| formula | symmetry | system | method | remark | result |
|---|---|---|---|---|---|
| θ-Al2O3 | C2/m | pair made of a vacancy on the aluminum sublattice and nitrogen replacing oxygen (V_Al–N_O), charge -1, spin 1/2, on the Al site with 4 O at a mean 1.77 Å and the O site with 3 Al at a mean 1.79 Å, about C1 symmetry, nucleus: O with 1 N at 1.35 Å and 1 Al at 1.95 Å, 1.35 Å from the atom with the most spin | HSE06 | this charge is never the stable one | l = 1 component of the spin population in the atom's PAW sphere 0.252 electrons |
| clean C54-TiSi2(001) | - | reacted Ti(NEtMe)4 (split into C9H24N3Ti (on Si and Ti) and C3H8N (on Ti)), coverage 0.64 per nm² | r²SCAN on r²SCAN+rVV10 geometries | the thin slab distorts; the surface is metastable, as it has a lower form; other products may be lower | work function after adsorption 3.21 eV |
| F_O in amorphous Ga-Zn oxide (Ga:Zn = 5:1) | - | at an O site originally bonded to Ga at 1.84 Å, Ga at 1.88 Å, Ga at 1.90 Å | r2SCAN | a learned potential made the glass; not checked against measurements; one site in one model | Fermi level, counted upwards from the conduction band minimum, at which the ion takes two electrons and parts into a neutral O vacancy and a distant ion (charge +1) 0.40 eV |
| TiN(111), with a full layer of O in the places of the next N, and H on one O in three | - | surface O atom (bonded to 3 Ti; level with the adsorbate-free surface's top heavy atom) beside intact adsorbed TaCl5, coverage 1.08 per nm² | r²SCAN on r²SCAN+rVV10 geometries | an idealized termination; a bond of the surface opens | atoms-in-molecules (AIM) charge on O in the ground state -1.21 e; final-state Bader charge of O, including the core-hole charge -0.78 e |
| complex between the products Ta(CH3O)2(OH)3 and CH3OH of the gas-phase Ta(CH3O)3(OH)2 + H2O protolysis | - | singlet | ωB97X-D3(BJ) | - | distance between the Ta and O atoms whose bond is broken in the reaction 2.35 angstrom; Ta-O Mayer bond order (bond broken by the reaction) 0.31; distance between the H and O atoms whose bond is broken in the reaction 2.08 angstrom; H-O Mayer bond order (bond broken by the reaction) 0.03; tantalum–oxygen distance for the bond that the reaction forms 2.01 angstrom; Mayer bond order of the Ta–O bond formed in the reaction 0.97 |
| gas-phase dissociation BMe2(NC4H8) → BMe2 + NC4H8 | - | ligand: pyrrolidino | PBE0-D3(BJ)//ωB97X-D3(BJ) | not checked against measurements | dissociation energy at 0 K 5.11 eV |
| Si(100)-(2×1), with one Cl on each dimer atom | - | one impact of a neutral 25 eV He atom, incident along the normal, aimed at a point 0.1 Å from the highest Si atom, on a line that passes 0.75 Å from Cl 1.9 Å above the top and 0.10 Å from Si at the top, slab at 0 K, depths below the host's highest atom, negative above it | r²SCAN molecular dynamics | one trajectory, not a mean | depth of the impinging particle after 0.4 fs of simulation time -4.71 angstrom; depth of the impinging particle after 2.2 fs of simulation time -4.06 angstrom; depth of the impinging particle after 4.2 fs of simulation time -3.41 angstrom; depth of the impinging particle after 6.3 fs of simulation time -2.78 angstrom; depth of the impinging particle after 9 fs of simulation time -2.26 angstrom; depth of the impinging particle after 11.2 fs of simulation time -1.96 angstrom |
| product complex of the gas-phase ligand exchange Ir(acac)(cod) + AlI3 → Ir(cod)I + Al(acac)I2 | - | singlet; acac: acetylacetonate, cod: 1,5-cyclooctadiene | ωB97X-D3(BJ) | - | distance between the Ir and O atoms whose bond is broken in the reaction 3.46 angstrom; Ir-O Mayer bond order (bond broken by the reaction) 0.00; distance between the Al and I atoms whose bond is broken in the reaction 3.12 angstrom; Al-I Mayer bond order (bond broken by the reaction) 0.21; iridium–iodine distance for the bond that the reaction forms 2.60 angstrom; Mayer bond order of the Ir–I bond formed in the reaction 0.78 |
| M-phase (P21/c) HfO2 (-111) film with 6 layers of metal ions and vacuum on both sides | - | bare, doped with 2 La for Hf and 1 O vacancy per 44 Å² cell, dopants in the middle layers | r²SCAN+rVV10 | not checked against measurements | average bond-vector change from doping in the 1-from-surface cation layer, both-face mean 0.08 angstrom; average bond-vector change from doping in the 2-from-surface cation layer, both-face mean 0.12 angstrom; average bond-vector change from doping in the 3-from-surface cation layer, both-face mean 0.43 angstrom |
| an extra Ru atom in amorphous As2Se3 | - | charge +1, Fermi level at mid-gap, mean over cells' lowest sites | HSE06 on r²SCAN geometries | not checked against measurements; a learned potential made the glass; the guest binds to a flaw of the glass in some cells | E_sol (ref. free Ru atom) -5.47 eV |
| amorphous In-Ga-Zn-O (In:Ga:Zn = 3:1:1) | - | O atom (bonded to 3 In and 1 Zn; 2.84 Å from the defect) at an O vacancy (charge 0; the missing O was bonded to 2 In and 2 Zn; nearest metals Zn at 1.6 Å, Zn at 1.8 Å, In at 1.8 Å, In at 2.5 Å and Zn at 3.7 Å) | LAK on r²SCAN geometries | such values missed their lab check; a learned potential made the glass | electric quadrupole coupling constant C_Q of the O-17 nucleus 2.52 MHz |
| α-cristobalite SiO2(101) with 4.9 single silanols per nm² | - | reaction O-H* + Cu(hfac)2 → O-Cu(hfac)* + Hhfac (first ligand exchange), 1.63 nm² cell | HSE06-D3(BJ)//r²SCAN+rVV10 | not checked against measurements | adsorption energy before reaction (negative if bound) -1.18 eV; E(separated products) − E(separated reactants) 0.32 eV; reaction energy from separated reactants to adsorbed products, before desorption -0.42 eV; energy required to desorb the gaseous product 0.74 eV |
| Ru(0001)-p(2×2)-O (θ = 1/4, hcp sites) | - | C atom (in C12H9Co2O6; bonded to C and 2 Co, and to 2 Ru of the surface) of reacted dicobalt hexacarbonyl tert-butylacetylene (split into C12H9Co2O6 (on O and Ru) and H (on Ru)), coverage 0.57 per nm² | r²SCAN ΔSCF on r²SCAN+rVV10 geometries | not checked against measurements; other products may be lower | core-level C 1s binding-energy shift (relative to C bonded to H, C and 2 Co in gaseous CCTBA, after adding the adsorbate-free surface's work function) -1.06 eV; initial-state part of the C 1s shift (relative to C bonded to H, C and 2 Co in gaseous CCTBA, after adding the adsorbate-free surface's work function) 1.22 eV; final-state (screening) part of the C 1s shift (relative to C bonded to H, C and 2 Co in gaseous CCTBA, after adding the adsorbate-free surface's work function) -2.28 eV |
| clean diamond(100) in the symmetric-dimer (2×1) structure | - | Cl atom (bonded to Mo) of intact adsorbed MoO2Cl2, coverage 0.99 per nm² | r²SCAN ΔSCF on r²SCAN+rVV10 geometries | its lab check passed, but had no case like this; partly dissociated, with a bond stretched by over 18% | binding energy E_b of the chlorine 2p3/2 level with respect to the vacuum level of the surface without adsorbates (calibrated to one measured line) 203.53 eV |
| 4H-SiC | P6_3mc | pair made of antisite silicon on the carbon sublattice and fluorine replacing carbon (Si_C–F_C), in its lowest form at each charge | r2SCAN | not checked against measurements | trace of the relaxation volume tensor for q = +1, E_F at the VBM 18.8 Å3; relaxation volume (charge state +1, electron reservoir at the CBM) 19.2 Å3; dE_f/dε_∥ ((001) biaxial strain, tension positive, charge state +1, E_F = E_VBM) -450 meV/%; strain sensitivity of the defect formation energy under [100] uniaxial tensile stress, signed minimum over orientations (q = +1, Fermi level at VBM) -281 meV/%; max ∂E_form/∂ε for [100] uniaxial stress, tension positive, maximum taken over orientations, charge state q = +1, ε_F = VBM -9 meV/% |
| clean Si0.5Ge0.5(001)-2×1, strained to the lattice of Si (−2.0%) | - | reaction B (adatom) + Si (top layer) → B (top layer) + Si (adatom) (an adatom's exchange into the top layer), 2.36 nm² cell | HSE06-D3(BJ)//r²SCAN+rVV10 | not checked against measurements; its electronic state is in doubt; one random arrangement of the alloy | reverse reaction barrier, largest minimum-to-saddle-point rise 1.23 eV |
| hydroxylated monoclinic HfO2(-111), with 2.3 terminal OH and 2.3 bridging OH per nm² | - | Al atom (bonded to 3 N, and to O of the surface) of intact adsorbed Al(NMe2)3, coverage 0.76 per nm² | PBEsol ΔSCF on r²SCAN+rVV10 geometries | its lab check passed, but had no case like this; its calibration, in a metal, may not carry over | binding energy E_b of the aluminum 2p3/2 level with respect to the vacuum level of the surface without adsorbates (calibrated to one measured line) 78.14 eV |
| Ir(111)-(2×2) with 0.25 ML of O in fcc sites | - | Mo atom (in Cl3MoO; bonded to O and 3 Cl, and to O of the surface) of reacted MoOCl4 (split into Cl3MoO (on Ir and O) and Cl (on Ir)), coverage 0.98 per nm² | r²SCAN ΔSCF on r²SCAN+rVV10 geometries | not checked against measurements; other products may be lower; less sure for a transition metal in a compound | work-function-corrected Mo 3d5/2 binding-energy shift (φ of the adsorbate-free surface added) relative to Mo coordinated by O and 4 Cl in the free MoOCl4 molecule -4.41 eV; initial-state part of the Mo 3d5/2 shift (relative to Mo bonded to O and 4 Cl in gaseous MoOCl4, after adding the adsorbate-free surface's work function) -0.78 eV; final-state (screening) part of the Mo 3d5/2 shift (relative to Mo bonded to O and 4 Cl in gaseous MoOCl4, after adding the adsorbate-free surface's work function) -3.63 eV |
| amorphous In-Ga-Zn-O (In:Ga:Zn = 1:4:1) | - | O atom (bonded to 1 In and 2 Ga; 2.99 Å from the defect) at interstitial H (charge -1; as a hydroxyl; nearest metals Ga at 2.5 Å, Ga at 2.5 Å, Ga at 2.7 Å, Ga at 2.9 Å and Zn at 2.9 Å) | r2SCAN | not checked against measurements; a learned potential made the glass; metals trap two of the electrons, and in HSE06 such forms are almost never as stable as charge +1; includes a lasting rearrangement of the glass; without the cell's charged background, about 0.2 eV higher per unit of positive charge; with the core hole its sign may differ | O 1s BE shift (initial state only) vs. mean O BE of the defect-free film -0.75 eV; initial-state O 1s core-level binding energy shift relative to the same atom in the defect-free structure -0.44 eV |
| pristine (110) surface of rutile SnO2 | - | ordered monolayer of the carboxylic acid C5H10O2 (R-COOH → RCOO* + H*, R = butyl, H* on a surface anion), 3.11 molecules per nm², 2 per cell | rev-vdW-DF2 | not checked against measurements; sensitive to the slab's thickness | energy of reaction per attached molecule starting from the unfunctionalised substrate and the gas (negative if downhill) -2.63 eV; ΔE_rxn per unit area (vs uncoated surface + gas, negative if exothermic) -8.2 eV/nm² |
| RuO4 adsorbed on bare Si0.5Ge0.5(100), with buckled dimers (p(2×2)) | - | coverage 0.82 per nm², reacted: split into RuO (on Ge and Si), 2 × O (on Ge and Si) and O (on Si), 3 Ru-O bonds opened | RPBE-D3//r²SCAN+rVV10 | the same calculation in r2SCAN+rVV10 missed its lab check; one random arrangement of the alloy; other products may be lower | reactive adsorption energy from the gas (negative if exothermic) -5.69 eV |
| h-BN | - | pair made of a vacancy on the nitrogen sublattice and aluminum replacing boron (V_N–Al_B), at the measured lattice, charge +1 | r2SCAN | such values missed their lab check | N 1s binding-energy shift from the defect-free crystal in the initial-state approximation (average of 2 atoms 2.1 Å from the defect center) -0.26 eV; N 1s BE(defective) − BE(pristine), initial state only, 2-atom mean for the lower-valued of 2 kinds of site at 2.6 Å from the defect centre 1.47 eV; N 1s BE(defective) − BE(pristine), initial state only, single atom, higher-valued of 2 kinds of site at 2.6 Å from the defect centre 2.08 eV; N 1s binding-energy shift from the defect-free crystal in the initial-state approximation (average of 2 atoms 3.0 Å from the defect center) 1.35 eV |
| MgO | Fm-3m | Nb on Mg's site, charge 0, spin 3/2, about Oh symmetry | PBEsol on HSE06 geometries | - | spin population summed over all Mg atoms 0.20 electrons; spin population summed over all Nb atoms 2.08 electrons; spin population summed over all O atoms 0.71 electrons |
| amorphous In-Ga-Zn-O (In:Ga:Zn = 5:1:3) | - | In atom (bonded to 5 O and 1 H; to 5 O without the defect; 2.27 Å from the defect) at interstitial H (charge -1; as H on metal; nearest metals Zn at 1.7 Å, Zn at 1.9 Å, In at 2.3 Å, Ga at 2.4 Å and Zn at 3.1 Å) | LAK on r²SCAN geometries | such values missed their lab check, which had only other elements; a learned potential made the glass; usually not the lowest form at this charge | ¹¹⁵In NMR quadrupolar coupling parameter C_Q -77 MHz |
| amorphous In-Ga-Zn oxide (In:Ga:Zn = 2:3:1) | - | O atom (neighbours Ga at 1.86 Å (which has 4 O), In at 2.12 Å (6 O), In at 2.30 Å (6 O), Zn at 2.39 Å (5 O)), defect-free, quenched sample 4 | LAK ΔSCF on r²SCAN geometries | not checked against measurements; a learned potential made the glass | E_B(O 1s) − ⟨E_B(O 1s, defect-free film)⟩ -0.62 eV |
| amorphous As2Se3 | - | reaction As-As + HCl → As-Cl + H-As of one molecule with one As-As bond, at one 2.5 Å bond picked as typical, with the attacked As bonded to 2 Se and 1 As, and the leaving As to 2 Se and 1 As at angles of 89° and 101° to the bond | PBE0-D3(BJ) on r²SCAN+rVV10 geometries | not checked against measurements; a learned potential made the glass | relative energy ΔE of the reactant complex (free gas + empty glass = 0) 0.03 eV |
| bare Co(0001) | - | N atom (bonded to N, and to 3 Co of the surface) of intact adsorbed N2O, coverage 1.19 per nm² | r²SCAN ΔSCF on r²SCAN+rVV10 geometries | at best metastable, as a reacted form is lower | N 1s binding energy (referenced to the Fermi level, calibrated to one measured line) 397.76 eV |
| one F atom replacing one O atom in amorphous In-Ga-Zn oxide (In:Ga:Zn atomic ratio 1:3:2) | - | at an O site originally bonded to Ga at 1.85 Å, In at 2.06 Å, In at 2.12 Å, Zn at 2.47 Å, Fermi level at the conduction band minimum, against ½F2 and ½O2 | r2SCAN | a learned potential made the glass; not checked against measurements; one site in one model; it settled at another place or with other bonds | E^f (q = +1) -1.19 eV |
| amorphous In-Ga-Zn-O (In:Ga:Zn = 3:2:1) | - | In atom (bonded to 5 O; to 6 O without the defect; 3.88 Å from the defect) at an O vacancy holding two H (charge +2; as one H on metal and a hydroxyl; the missing O was bonded to 1 In, 1 Ga and 1 Zn; nearest metals Zn at 1.9 Å, Ga at 1.9 Å, In at 2.3 Å, Ga at 3.3 Å and In at 3.7 Å) | r2SCAN | such values missed their lab check, which had only other elements; a learned potential made the glass | ¹¹⁵In NMR quadrupolar coupling parameter C_Q -157 MHz; asymmetry parameter η of the electric field gradient tensor 0.88 |
| wurtzite GaN | - | fluorine replacing nitrogen (F_N), charge 0, C1 symmetry, local vibrational mode: the only one, in a phonon gap | r2SCAN | its lab check passed, but had no case like this | harmonic vibrational wavenumber 429 cm^-1 |
| cubic Al2Au | Fm-3m | fluorite-type structure, in shear on (111) along [11-2], other stresses relaxed | r2SCAN | - | min. phonon freq. (14% shear strain, small-supercell q-points, excl. Γ acoustic modes, imaginary if < 0) 1.45 THz; min. phonon freq. (17.5% shear strain, small-supercell q-points, excl. Γ acoustic modes, imaginary if < 0) 1.28 THz |
| a single Nb adatom on Rh(111) | - | unreacted with the surface | r²SCAN+rVV10 | this method missed its lab check; the slab's magnetism may be an artefact | single-atom adsorption strength relative to the gas-phase atom (higher = more strongly bound) 6.83 eV |